{"formula": "WPdTe3Se", "sg": "P3m1", "xc": "DFT (PBEsol)", "lowest q = 0 optical phonon frequency ν_opt (minus sign if imaginary) [1/cm]": 26.77}
{"formula": "ZrSc2Pt3Cd3", "sg": "Amm2", "xc": "PET-OMAD-S (machine-learned potential)", "lowest q = 0 optical phonon frequency ν_opt (minus sign if imaginary) [1/cm]": 64.31}
{"formula": "Ti2W7", "sg": "P-3m1", "xc": "PET-OMat-S (machine-learned potential)", "lowest q = 0 optical phonon frequency ν_opt (minus sign if imaginary) [1/cm]": 95.57}
{"formula": "cubic Laves phase ZrCo2", "case": "(001) plane strained biaxially by +1.5%, remaining dimensions unchanged", "xc": "MACE-MPA-0 (machine-learned potential)", "lowest q = 0 optical phonon frequency ν_opt (minus sign if imaginary) [1/cm]": 99.57}
{"formula": "Mg4Sn3GeSb8", "sg": "P1", "xc": "PET-MAD-S 1.6 (machine-learned potential)", "lowest q = 0 optical phonon frequency ν_opt (minus sign if imaginary) [1/cm]": 36.20}
{"formula": "MnInAl2", "sg": "I4/mmm", "xc": "DFT-LDA", "lowest q = 0 optical phonon frequency ν_opt (minus sign if imaginary) [1/cm]": 110.1}
{"formula": "VCrP", "sg": "P-31m", "xc": "SevenNet-l3i5 (machine-learned potential)", "remark": "doubtful: it relaxed to a cell whose proportions differ from the given one's by over 8%", "lowest q = 0 optical phonon frequency ν_opt (minus sign if imaginary) [1/cm]": 52.09}
{"formula": "Ru5Pt2Ni", "sg": "R-3m", "xc": "MACE-MPA-0 (machine-learned potential)", "lowest q = 0 optical phonon frequency ν_opt (minus sign if imaginary) [1/cm]": -32.45}
{"formula": "Ca2OS", "sg": "Pmmn", "xc": "CHGNet 0.3.0 (machine-learned potential)", "lowest q = 0 optical phonon frequency ν_opt (minus sign if imaginary) [1/cm]": 65.21}
{"formula": "TiSnZrS3Se3", "sg": "R3", "xc": "SevenNet-l3i5+D3(BJ) (machine-learned potential)", "lowest q = 0 optical phonon frequency ν_opt (minus sign if imaginary) [1/cm]": 67.97}
{"formula": "Y3Sc3Ga2N8", "sg": "R3m", "xc": "PET-OMat-S (machine-learned potential)", "lowest q = 0 optical phonon frequency ν_opt (minus sign if imaginary) [1/cm]": 47.43}
{"formula": "FeCo2Pd", "sg": "P4/mmm", "xc": "EAM (force field)", "lowest q = 0 optical phonon frequency ν_opt (minus sign if imaginary) [1/cm]": 157.5}
{"formula": "Pd3Cu7", "sg": "C2/m", "xc": "DFT (PBEsol)", "lowest q = 0 optical phonon frequency ν_opt (minus sign if imaginary) [1/cm]": 79.94}
{"formula": "LiBGeO4", "sg": "I-4", "xc": "DFT (PBEsol)", "lowest q = 0 optical phonon frequency ν_opt (minus sign if imaginary) [1/cm]": 230.9, "ε∞ (isotropic average)": 3.051, "orientationally averaged refractive index in the long-wavelength limit": 1.747, "Δn (ne − no)": 0.014, "observed": "refractive index 1.6914 (at 589 nm, greatest principal value)"}
{"formula": "Cu2MgI4", "sg": "Cmmm", "xc": "DFT (PBEsol)", "lowest q = 0 optical phonon frequency ν_opt (minus sign if imaginary) [1/cm]": -53.71}
{"formula": "Pd5Au", "sg": "P4/mmm", "xc": "PET-OMat-S (machine-learned potential)", "lowest q = 0 optical phonon frequency ν_opt (minus sign if imaginary) [1/cm]": 55.73}
{"formula": "GeSi8C", "sg": "R3m", "xc": "PET-MAD-S 1.6 (machine-learned potential)", "lowest q = 0 optical phonon frequency ν_opt (minus sign if imaginary) [1/cm]": 74.56}
{"formula": "NbWCr2", "sg": "Fm-3m", "xc": "DFT (PBEsol)", "lowest q = 0 optical phonon frequency ν_opt (minus sign if imaginary) [1/cm]": 205.6}
{"formula": "Ni5Co2Ag4", "sg": "Cm", "xc": "MACE-MPA-0 (machine-learned potential)", "lowest q = 0 optical phonon frequency ν_opt (minus sign if imaginary) [1/cm]": 76.78}
{"formula": "MgTaCo2", "sg": "Fm-3m", "xc": "PET-OMat-S (machine-learned potential)", "lowest q = 0 optical phonon frequency ν_opt (minus sign if imaginary) [1/cm]": 182.5}
{"formula": "Cd2Be3Te5", "sg": "I-4m2", "xc": "DFT (PBEsol)", "lowest q = 0 optical phonon frequency ν_opt (minus sign if imaginary) [1/cm]": 33.72}
{"formula": "SrLaAgS2Se", "sg": "Cmcm", "xc": "MACE-MPA-0 (machine-learned potential)", "lowest q = 0 optical phonon frequency ν_opt (minus sign if imaginary) [1/cm]": 39.19}
{"formula": "SiH3Br", "sg": "Cmc21", "xc": "HSE06+D3", "lowest q = 0 optical phonon frequency ν_opt (minus sign if imaginary) [1/cm]": 35.27}
{"formula": "GdNdO2", "sg": "R-3m", "xc": "SevenNet-0 (machine-learned potential)", "lowest q = 0 optical phonon frequency ν_opt (minus sign if imaginary) [1/cm]": 86.48}